monoclinic Ta2MnSe4 [C2/m], two-up, one-down spin sequence; DFT-LDA; max. atomic spin moment m_s 3.820 μB; energy relative to the ferromagnetically initialized state -50.20 meV per Mn atom
monoclinic MnTi2Se4 [C2/m], two-up, one-down spin sequence; DFT (PBEsol); max. atomic spin moment m_s 3.554 μB; energy relative to the ferromagnetically initialized state 25.93 meV per Mn atom; density of states within about 0.4 eV of the Fermi energy 0.622 states/eV per atom; spin polarization ratio near the Fermi energy -3.77 %